Computed values

orthorhombic TiAl in Pmm2; SCAN; density of states within about 0.4 eV of the Fermi level: 0.991 states/eV per atom
orthorhombic NbMo3S8 in Imm2; PBE+D3(BJ) (remark: doubtful); density of states within about 0.4 eV of the Fermi level: 0.240 states/eV per atom